At the HSE06 ΔSCF level, an O atom (bonded to 2 Si at 1.64 to 1.75 Å with an angle of 106°; 3.0 Å from the defect's centre; 2.1 Å into the amorphous SiO2 from the interface) at interstitial H (charge -1; 1.2 Å into the amorphous SiO2 from the interface) in a stack of SiO2/4H-SiC(1-100) interface (remark: atoms' shifts narrowly missed their lab check; one small model of the interface; its carriers may lie in a trap of the stack's own; atoms move off their sites; the H stays a proton, with its electrons on the stack's own atoms) shows a ΔEB(O 1s) relative to the same atom in the defect-free system of -1.89 eV.

According to PBEsol ΔSCF on r2SCAN+rVV10 geometries, an O atom (in C2H3O2; bonded to C, and to In of the surface; one of 2 alike) of the adsorbed product of the step OH* + AcOH → OAc* + H2O on hydroxylated bixbyite In2O3(111) surface with 3.4 bridging OH groups per nm² (coverage 0.56 per nm²) (remark: not checked against measurements; the product may have lower forms) has an O 1s core-electron binding energy shift (ΔCEBE) relative to O bound to C in an isolated AcOH molecule of -2.08 eV.

According to PBEsol ΔSCF on r2SCAN geometries, an oxygen divacancy (V_O–V_O) in α-quartz GeO2 (charge 0, atom: O with 2 Ge at 1.74 to 1.77 Å, 2.8 Å from the defect) (remark: such values missed their lab check) has an O 1s core-electron binding energy shift (ΔCEBE) relative to the pristine lattice of -0.31 eV.

According to PBEsol ΔSCF on HSE06 geometries, an O atom (bonded to 1 H at 0.97 Å and 3 Hf at 2.27 to 2.39 Å; bonded to the added H; 2.3 Å into the amorphous HfO2 from the interface) at an O vacancy with added 2 H (charge +4; 0.3 Å into the amorphous HfO2 from the interface) in a stack of amorphous SiO2 with an amorphous HfO2 overlayer (remark: atoms' shifts narrowly missed their lab check; one small model of the interface; includes a wider rearrangement of the stack; an unsure alignment; the passivant doesn't stay bonded at the defect) has a ΔEB(O 1s) relative to the same atom in the defect-free system of 2.54 eV, an initial-state component of the O 1s CLS vs. the same atom in the defect-free cell of 1.90 eV and a final-state relaxation contribution to the O 1s BE shift vs. the same atom with no defect of 0.64 eV.